DFT results

At the PET-OMat-S (machine-learned potential) level, SrCoF6 (R-3m) shows a compression modulus of 50 GPa.
At the r²SCAN+D3(BJ) level, Li2TeI6 (R-3) shows a heat of formation of -1.0 eV/atom.